Formula; Symmetry; System; Theory; Remark; Result
MoN; Pnma, no. 62; Os solute, chemical potentials bounded by the elemental phases or spontaneous vacancy formation, competing compounds not considered; RPBE on r²SCAN geometries; "the same calculation in r2SCAN missed its lab check; the perfect host can distort, which makes this less sure; this route is in doubt"; "equilibrium activation energy of diffusion by Mo vacancies, from its most stable site (Mo-rich) 3.05 eV; equilibrium activation energy of diffusion by Mo vacancies, from its most stable site (N-rich) 2.62 eV"
AlMo3; Pm-3n, no. 223; Sb solute, chemical potentials bounded by the elemental phases or spontaneous vacancy formation, competing compounds not considered; DFT-r2SCAN; "this method missed its lab check; this route is in doubt"; "equilibrium activation energy of diffusion by Mo vacancies, from its most stable site (Mo-rich) 7.67 eV; equilibrium activation energy of diffusion by Mo vacancies, from its most stable site (Al-rich) 5.96 eV"
MoC; P-6m2, no. 187; La solute, chemical potentials bounded by the elemental phases or spontaneous vacancy formation, competing compounds not considered; DFT-r2SCAN; "this method missed its lab check; this route is in doubt"; "equilibrium activation energy of diffusion by Mo vacancies, from its most stable site (Mo-rich) 7.61 eV; equilibrium activation energy of diffusion by Mo vacancies, from its most stable site (C-rich) 7.18 eV"